DFT results

Calculations on a surface Ru atom (bonded to 6 Al and 4 Ru, and to I of the adsorbate; 0.1 Å above the adsorbate-free surface's top heavy atom; one of 5 alike) beside reacted SiI4 (split into ISi (on Ru) and 3 × I (on Ru)) on clean (110)-oriented RuAl surface (adsorbed at a surface density of 1.00 × 10¹⁴ per cm²) with r2SCAN ΔSCF on r2SCAN+rVV10 geometries (remark: its lab check passed, but had no case like this; other products may be lower) yield a core-level Ru 3d5/2 binding-energy shift (relative to the substrate's own line) of 0.09 eV, an initial-state part of the Ru 3d5/2 shift (relative to the substrate's own line) of 0.22 eV and a final-state (screening) part of the Ru 3d5/2 shift (relative to the substrate's own line) of -0.13 eV.